compound; space group; functional; result
Cu2UO10P2; #12; r2SCAN+U; "Cu 3d electron count per atom (filled states) 9.2; centre of gravity of the occupied Cu 3d states with respect to the top of the valence band -3.26 eV; U 6d electron count per atom (filled states) 1.7; centre of gravity of the occupied U 6d states with respect to the top of the valence band -3.44 eV; U 5f electron count per atom (filled states) 2.6; centre of gravity of the occupied U 5f states with respect to the top of the valence band -1.66 eV"
In2Eu3P4; #58; r2SCAN+rVV10; compression modulus 54 GPa
AgSrP; #109; r2SCAN+SOC; r²SCAN bandgap including SOC 0.23 eV
In3Cu8Mg; #156; r²SCAN; "imaginary part of the interband dielectric function at 3 eV 11; imaginary part of the interband dielectric function at 5 eV 5.5"
SbXeF7; #14; r2SCAN+rVV10; "Vzz at the Sb nucleus 9.16 ×10²¹ V/m²; electric field gradient asymmetry η at the antimony nucleus 0.14; Sb quadrupolar coupling constant CQ (absolute value) 120 MHz; highest zero-field quadrupole resonance frequency of the Sb nuclei 35.9 MHz; Vzz at the Xe nucleus 257 ×10²¹ V/m²; electric field gradient asymmetry η at the xenon nucleus 0.02"
RhLa4PTe2; #10; r2SCAN+rVV10; "volume-normalized absorption cross section of a small nanosphere in water (400–700 nm) 10 μm²/μm³; volume-normalized absorption cross section of a small nanosphere in water (700–1350 nm) 6.4 μm²/μm³"
ZnMgSrF6; #163; r²SCAN; "Vzz at the F nucleus -4.03 ×10²¹ V/m²; electric field gradient asymmetry η at the fluorine nucleus 0.94"
AlTa6Si; #200; r²SCAN; "Ta 5d electron count per atom (filled states) 4.1; centre of gravity of the occupied Ta 5d states with respect to the Fermi energy -2.04 eV; Al 3p electron count per atom (filled states) 2.4; centre of gravity of the occupied Al 3p states with respect to the Fermi energy -2.85 eV; Si 3p electron count per atom (filled states) 3.0; centre of gravity of the occupied Si 3p states with respect to the Fermi energy -3.62 eV"
SnCr3Na3S8; #166; r²SCAN; "dNN(Cr–S) 2.44 Å; dNN(Sn–S) 2.55 Å; dNN(Na–S) 2.86 Å"
Ga2Zr8C3N3; #164; r²SCAN; "ħω_p (intraband, unscreened) 2.77 eV; minimum unscreened plasma energy over polarizations 1.87 eV; lowest plasmon energy 15.68 eV; −ε1/ε2 at 633 nm 0.09; αs (opaque sample) 43 %; fraction of daylight transmitted by a 10-nm-thick film 24 %"
BaAgSn2; Cmcm; r²SCAN; ρλ along the worst axis 85.5 ×10⁻¹⁶ Ω m²
Ba2In4GaSn3; P-4m2; r²SCAN; "Ba 5p electron count per atom (filled states) 6.0; centre of gravity of the occupied Ba 5p states with respect to the Fermi energy -14.65 eV; In 5s electron count per atom (filled states) 1.2; centre of gravity of the occupied In 5s states with respect to the Fermi energy -5.76 eV; In 5p electron count per atom (filled states) 2.1; centre of gravity of the occupied In 5p states with respect to the Fermi energy -3.52 eV"